r²SCAN+rVV10 gives Ba2YCl7 in P21/c a pressure dependence of the mean index of refraction d⟨n⟩/dP of 16.49 10⁻³ per GPa, a largest stress-optical coefficient of 3.18 per TPa, a maximum M<sub>2</sub> (longitudinal acoustic mode) of 10.6 10⁻¹⁵ s³/kg and a max. Brillouin FOM (n⁷p²/ρv) of 237.5 10⁻⁹ m² s/kg.
HSE06 gives Ba<sub>3</sub>La<sub>9</sub>AsSe<sub>15</sub> in R3 a calculated band gap of 2.08 eV.
HSE06 predicts that Bi<sub>2</sub>GeO<sub>5</sub> in Cmc2<sub>1</sub> has a calculated minimum vertical gap between the valence and conduction bands of 3.85 eV. Experiment gives Bi2GeO5 (orthorhombic, Cmc21) an optical gap of 3.35 eV (powder, nanostructure, from absorption edge near 370 nm, nanosheet microflowers, UV-vis diffuse reflectance).
r2SCAN gives LiBaCu<sub>2</sub>Sb<sub>2</sub> in P-3m1 a net magnetization of 0.00 μB/atom.
r2SCAN predicts that Na<sub>3</sub>TlF<sub>6</sub> in P-31c (remark: without LO-TO splitting) has an ω<sub>max</sub>(Γ) of 465 cm⁻¹.
r2SCAN gives ScPdSn in P-62c an E<sub>f</sub> of -0.88 eV per atom.
r2SCAN gives TlCrS<sub>2</sub> in R-3m a D<sub>calc</sub> of 6.41 g/cc, a signed distance to the hull of all other phases (positive above) of 17 meV per atom and a cohesive energy of 3.70 eV per atom.
r2SCAN gives ThTcH<sub>4</sub> in P-6m2 an E<sub>f</sub> of -0.11 eV per atom.